Simulation summary

r2SCAN ΔSCF on r2SCAN+rVV10 geometries predicts that a surface Cu atom (bonded to O; 2.8 Å below the adsorbate-free surface's top heavy atom) beside reacted Si2Cl6 (split into Cl4Si2 (on Cu and O) and 2 × Cl (on Cu)) on clean Cu₂O(111) (surface coverage 0.81 nm⁻²) (remark: its lab check passed, but had no case like this; another termination may be more stable; the surface is metastable, as it has a lower form; its calibration, in a metal, may not carry over; other products may be lower; less sure, as electrons probably drifted into a level that the hole pulls down; less sure for a transition metal in a compound) has a BE(Cu 2p3/2) relative to E_vac of the surface prior to adsorption (single-line experimental calibration) of 937.30 eV.
PBEsol ΔSCF on r2SCAN+rVV10 geometries predicts that a surface Cu atom (bonded to 9 Cu, and to O of the adsorbate; 0.1 Å above the adsorbate-free surface's top heavy atom) beside intact adsorbed SiMe3(OH) on pristine Cu(111) (surface coverage 1.14 nm⁻²) (remark: its lab check passed, but had no case like this) has a BE(Cu 2p3/2) relative to the Fermi edge with single-line experimental calibration of 932.42 eV and a Cu 2p3/2 binding energy shift relative to the substrate peak of -0.39 eV.
r2SCAN ΔSCF on r2SCAN+rVV10 geometries gives a Cu atom (in C5HCuF6O2; bonded to 2 O, and to O of the surface) of the adsorbed product of the step O-H* + Cu(hfac)2 → O-Cu(hfac)* + Hhfac on OH-terminated α-cristobalite SiO₂(101) bearing 4.9 single Si–OH groups per square nanometer (surface coverage 0.61 nm⁻²) (remark: its lab check passed, but had no case like this; its calibration, in a metal, may not carry over; the product may have lower forms; less sure, as electrons probably drifted into a level that the hole pulls down; about the mean of a spin-split line; functionals disagree widely; less sure for a transition metal in a compound) a BE(Cu 2p3/2) relative to E_vac of the surface prior to adsorption (single-line experimental calibration) of 939.73 eV.